| Formula | System | Functional | Remark | Shift in carbon 1s binding energy from that of carbon bonded to 3 H and N in tris(dimethylamino)silane vapour [eV] |
|---|---|---|---|---|
| SiO2(101) (α-cristobalite, single SiOH: 4.9 nm⁻²) | C atom (in C2H7NSi; bonded to 3 H and N; one of 2 alike) of the adsorbed product of the step O-SiH(NMe2)2* + H → O-SiH(NMe2)* + HNMe2 (earlier: SiH(NMe2)3 binds at O-H and loses NMe2 as HNMe2), coverage = 0.61/nm2 | HSE06 ΔSCF on r2SCAN+rVV10 geometries | not checked against measurements; the product may have lower forms | 0.24 |